Calculated properties

Within PBE, MgPbSSe (P3m1, trigonal) (P = 2 GPa) is found to have a calculated electronic band gap of 1.1 eV.